Computed values

crystal & space group & system & method & remark & magnetic moment [μ_B/atom] \\
\hline
tetragonal CrAu₄Mg₃ & I4/mmm & - & r2SCAN & not the ground state & 0.5 \\
TiNbMn2 & P4/mmm & - & MGGAC & - & 0.1 \\
tetragonal RuCo₈ & I4/mmm & - & r2SCAN & - & 1.8 \\
Zr4FeIr3 & I4/mmm & - & r2SCAN & - & 0.2 \\
tetragonal Rb₃CrO₄ & I4̄2m & - & LDA+U & - & 0.1 \\
Fe3CoAl4 & P4/mmm & - & WC & - & 0.2 \\
RbNaMnH6 & F-43m & on the lattice of KNaMnH6 & PBEsol & - & 0.3 \\
monoclinic Mn₂CoS₂O₄ & Cm & -1.6% uniaxial strain along [010] & PBEsol+SOC & - & 0.6 \\
tetragonal Fe₂Pd₉Bi & I4/mmm & I4/mmm order with 67% unlike pairs & r2SCAN & not the ground state & 0.8 \\
triclinic V₂AgO₆ & P1̄ & - & TM & - & 0.1 \\
tetragonal MnFe₂Pt₂Ni₅ & P4mm & - & PBEsol & - & 1.2 \\
GdPd2Sn3 & Pbcm & - & PBE+U & - & 0.0 \\
trigonal Ce₂GeBr₂ & P3̄m1 & - & HSE06+D3(BJ) & - & 0.4 \\
tetragonal U₂Cu₂In & P4/mbm & - & PBEsol & not the ground state & 1.1 \\
NaSr2Fe2N3 & C2/c & -4.5% uniaxial strain along [100] & HSE06 & - & 0.0 \\
Cr3Te2Se2 & C2/m & spins alternating (010) planes & HSEsol & - & 0.0 \\